Calculated properties

the gas-phase ion-pair formation e⁻ + Y(OH)(OEt)2 → Y(OH)(OEt)⁺ + OEt⁻ + e⁻ / B2GP-PLYP-D3(BJ)//ωB97X-D3(BJ) (remark: not checked against measurements) / 0 K thermochemical threshold energy 8.66 eV
zinc-blende BP (space group #216), C interstitial, uncharged defects, concentration 1×10^20 cm^-3 / r²SCAN + T-matrix and Boltzmann transport (remark: this method missed its lab check) / κ_lat at room temperature with defect-induced IFC changes alone (defect mass set to zero) 144 W/mK
zinc-blende SiGe (space group F-43m), P on Ge's site next to a vacancy of Si, an ordered alloy, net spin 0 μB at charge +1 and 1 μB at charge 0 / HSE06 (remark: such barriers missed their lab check, and real ones can be far lower) / Marcus barrier for electron capture in charge state +1 1.32 eV / classical barrier for hole capture at charge state 0 (configuration-coordinate diagram) 0.00 eV / non-radiative hole-capture barrier by Marcus theory, starting from charge state 0 0.00 eV
ZB Al0.67Sc0.33N containing 2.08% calcium and 2.08% silicon (cation basis), unstressed, disorder represented by a single Al30Sc16SiCaN48 quasirandom cell / HSE06 on r²SCAN+rVV10 geometries (remark: not checked against measurements) / valence band offset relative to the wurtzite phase (anion-aligned) 0.34 eV / conduction band minimum relative to that of the wurtzite phase, anion-aligned -0.85 eV
2H-MoTe2 (P63/mmc) with a substitutional F_Te density of 5.4×10²⁰ cm⁻³ (2.08% of the Te sublattice), bulk vdW solid, neutral dopant array, undoped-host lattice parameters from r2SCAN+rVV10, site point group m, SOC off / r²SCAN on r²SCAN+rVV10 geometries (remark: not checked against measurements; another form is close in energy, and other methods may prefer it) / energy of the K conduction valley above the CBM, undoped host 0.139 eV / Δ(E_K − E_CBM) of the conduction valley at K on doping -0.040 eV / energy separation of the K valence valley below the VBM in the pristine host 0.071 eV / change on doping of the energy by which the K valence valley sits below EV 0.016 eV
an extra W atom in amorphous Ta3N5, mean over cells' lowest sites / r2SCAN (remark: not checked against measurements; a learned potential made the glass; charge or spin leaves the guest in some cells; an electronic state is unsure; a charge between them is left out, as it didn't stay on the guest) / (+4/+6) CTL above the VBM 1.25 eV
Ge dangling bond (backed by three Si) with added F near the interface of SiO2 on relaxed Si0.75Ge0.25(001), 0.6 Å from interface 2 on the Si0.75Ge0.25 side / HSE06 (remark: one site in one model; the site was built around H, so may be tight; a lower structure may be missing; not checked against measurements) / E_bind of F (isolated-atom reference, positive = stable against loss of the atom), same charge 0 with and without the atom 4.52 eV / binding energy of F in the p-type limit (EF at the Si0.75Ge0.25 VBM, free-atom reference, positive if bound) 4.52 eV / binding energy relative to an isolated F atom with the Fermi level at midgap of Si0.75Ge0.25 (positive = bound) 4.52 eV / binding energy relative to an isolated F atom with the Fermi level at the conduction band minimum of Si0.75Ge0.25 (positive = bound) 4.22 eV
aqueous [TiCl(OH)(H2O)4]⁺, octahedral, doublet / B3LYP-D4/C-PCM with 12 explicit outer waters / average titanium–chlorine bond length 2.492 Å / d_avg(Ti–OH) 1.856 Å / mean bond length ⟨Ti–Ow⟩ 2.145 Å / number of H-bonds donated by the solute to the outer waters 8 / H-bond count with outer waters (solute as acceptor) 3
bare CoSi2(111), ending in a Si-Co-Si trilayer, ordered monolayer of the amine C6H7N (R-NH2 → RNH2*, R = phenyl), 3.28 molecules per nm², 2 per cell / optB88-vdW on rev-vdW-DF2 geometries (remark: not checked against measurements; not every molecule is bonded to the surface) / per-molecule reaction energy ΔEr (from the uncoated surface and gaseous reactant, ΔEr < 0 favorable) -1.09 eV
bare (10-10) face of GaN, surface Ga atom (bonded to 3 N, and to F of the adsorbate; 0.1 Å below the adsorbate-free surface's top heavy atom) beside intact adsorbed MoF6, areal coverage of 1.01 per square nanometer / HSE06 ΔSCF on r²SCAN+rVV10 geometries (remark: its lab check passed, but had no case like this; its calibration, in a metal, may not carry over) / Ga 2p3/2 core ionization energy (relative to the vacuum level of the surface with no adsorbate, calibrated using one experimental peak) 1122.05 eV
bare Ir(111) surface, surface Ir atom (bonded to 9 Ir, and to C and Ru of the adsorbate; 0.2 Å above the adsorbate-free surface's top heavy atom) beside intact adsorbed RuCp2, areal coverage of 0.98 per square nanometer / r²SCAN+rVV10 (remark: partly dissociated, with a bond stretched by over 18%; at best metastable, as a reacted form is lower) / smallest bonded Ir–Ir distance 2.69 Å / max. Ir-Ir bond distance 2.86 Å / r(Ir_surf–C_ads) 2.15 Å / r(Ir_surf–Ru_ads) 2.97 Å
monoclinic HfO2 (space group #14), Al replacing Hf adjacent to an O vacancy, O sublattice position coordinated by 3 Hf atoms, mean separation 2.08 Å, total spin magnetization 1 μB (charge state 0), 0 μB (charge state -1), metastable state of the -1 defect / DD-r²SCAN + one-dimensional multiphonon theory with HSE06 coupling (remark: such values missed their lab check badly, and real capture can be far faster) / direct multiphonon electron capture cross-section at room temperature, charge state 0 3.6e-15 cm²
IrAl (space group Pm-3m), Ge migration by the vacancy mechanism, on Ir's site, paired with a vacancy of Ir / r2SCAN / Bader charge on Ge at the saddle point -0.97 e / transition-state germanium magnetic moment 0 Bohr magnetons / saddle-point relaxation volume 6.8 Å^3 / shortest Ge-Al interatomic distance at the saddle point 2.35 Å / shortest Ge-Ir interatomic distance at the saddle point 2.64 Å
SiO2-covered Si(110), Si atom (bonded to 2 O at 1.61 to 1.62 Å and 2 Si at 2.31 to 2.35 Å; bonded to the added O; 0.9 Å into the Si from the interface) at interstitial O (charge 0; 0.3 Å into the Si from the interface) in a stack / r²SCAN ΔSCF on HSE06 geometries (remark: atoms' shifts narrowly missed their lab check; one small model of the interface; the frozen core made Si's shifts 12% too large in test molecules) / defect-induced shift in the Si 2p binding energy of the same atom 0.60 eV
gaseous Fe(OAc)3, name: tris(acetato)iron / r²SCAN-D4//ωB97X-D3(BJ) (remark: not checked against measurements) / IP_vert 8.88 eV / adiabatic IP 8.26 eV / vertical EA 1.44 eV / electron affinity (adiabatic) 1.94 eV / negative-ion vertical detachment energy 2.63 eV
rearranged form of amorphous Si3N4 with NH2 and NH, one impact of a neutral 5 eV Cl atom, incident along the normal, on a line that passes 1.12 Å from N 4.2 Å below the top and 0.41 Å from Si 5.2 Å below the top, slab at 0 K, at the moment of the greatest force on the projectile / r2SCAN (remark: not checked against measurements; one trajectory, not a mean; a learned potential made the glass) / potential energy relative to the slab at rest and the projectile at infinity 2.47 eV